At the r2SCAN level, Ba₂Zn₆Ge₃ (P6̄2m) shows a D_calc of 6.22 g cm⁻³, a formation energy ΔEcp relative to the most competing phases of 39 meV per atom, a cohesive energy Ec of 2.59 eV atom⁻¹ and an electronic density of states at the Fermi level N(EF) of 0.23 per eV per atom.
At the r2SCAN level, Ti4CN3 (I4/mmm) shows a D_calc of 5.29 g cm⁻³, a formation energy ΔEcp relative to the most competing phases of -3 meV per atom, a cohesive energy Ec of 6.82 eV atom⁻¹ and an electronic density of states at the Fermi level N(EF) of 0.31 per eV per atom.
According to r2SCAN+U, Mn2TaSe6 (C2/m) has a D_calc of 6.07 g cm⁻³, a formation energy ΔEcp relative to the most competing phases of 98 meV per atom and an electronic density of states at the Fermi level N(EF) of 0.31 per eV per atom.
Experimentally, Ca2BeSi2O7 (P-421m) has a density of 3.03 g/cm³ (gugiaite). According to r2SCAN, Ca₂BeSi₂O₇ (P4̄2₁m) has a D_calc of 3.12 g cm⁻³, a formation energy ΔEcp relative to the most competing phases of -11 meV per atom and a cohesive energy Ec of 6.34 eV atom⁻¹.
When Mg2C (Fm-3m) is measured, the density is 2.503 g/cm³ (cubic). According to r2SCAN, antifluorite Mg₂C has a D_calc of 2.53 g cm⁻³, a formation energy ΔEcp relative to the most competing phases of 161 meV per atom and a cohesive energy Ec of 3.52 eV atom⁻¹.
According to r2SCAN, Sc₂TaOs₃ (Cmmm) has a D_calc of 14.34 g cm⁻³, a formation energy ΔEcp relative to the most competing phases of 7 meV per atom, a cohesive energy Ec of 7.28 eV atom⁻¹ and an electronic density of states at the Fermi level N(EF) of 0.36 per eV per atom.
At the r2SCAN+rVV10 level, Cd₃ZnS₄ (P4̄3m) shows a D_calc of 4.69 g cm⁻³, a formation energy ΔEcp relative to the most competing phases of 12 meV per atom and a cohesive energy Ec of 3.07 eV atom⁻¹.
At the r2SCAN+U+rVV10 level, FeIrBr₆ (C2) shows a D_calc of 5.64 g cm⁻³ and a formation energy ΔEcp relative to the most competing phases of -1 meV per atom.
At the r2SCAN level, GaGeO₃ (P3̄1m) shows a D_calc of 5.05 g cm⁻³, a formation energy ΔEcp relative to the most competing phases of 46 meV per atom and a cohesive energy Ec of 4.82 eV atom⁻¹.
At the r2SCAN level, Sr3CaTi4O12 (C2) shows a D_calc of 4.85 g cm⁻³, a formation energy ΔEcp relative to the most competing phases of 10 meV per atom and a cohesive energy Ec of 6.46 eV atom⁻¹.
According to r2SCAN+rVV10, Y₄BiTe₇ (P4̄m2) has a D_calc of 6.95 g cm⁻³, a formation energy ΔEcp relative to the most competing phases of 100 meV per atom, a cohesive energy Ec of 4.46 eV atom⁻¹ and an electronic density of states at the Fermi level N(EF) of 0.15 per eV per atom.
In experiments on NaLiZnS2 (P-3m1), the density is 2.885 g/cm³ (calculated from X-ray cell). According to r2SCAN+rVV10, NaLiZnS₂ (P3m1) has a D_calc of 2.96 g cm⁻³ and a cohesive energy Ec of 3.37 eV atom⁻¹.
According to r2SCAN, LaCuTeS (P2₁/c) has a D_calc of 6.33 g cm⁻³, a formation energy ΔEcp relative to the most competing phases of -10 meV per atom and a cohesive energy Ec of 4.77 eV atom⁻¹.
At the r2SCAN level, BaCd₂O₃ (Immm) shows a D_calc of 7.08 g cm⁻³, a formation energy ΔEcp relative to the most competing phases of 20 meV per atom and a cohesive energy Ec of 3.87 eV atom⁻¹.
At the r2SCAN+rVV10 level, LiCuIn₂Te₄ (I4̄) shows a D_calc of 5.42 g cm⁻³, a formation energy ΔEcp relative to the most competing phases of 6 meV per atom and a cohesive energy Ec of 3.17 eV atom⁻¹.
According to r2SCAN, Ti₃GaC (Pm3̄m) has a D_calc of 5.25 g cm⁻³, a formation energy ΔEcp relative to the most competing phases of 53 meV per atom, a cohesive energy Ec of 5.60 eV atom⁻¹ and an electronic density of states at the Fermi level N(EF) of 0.56 per eV per atom.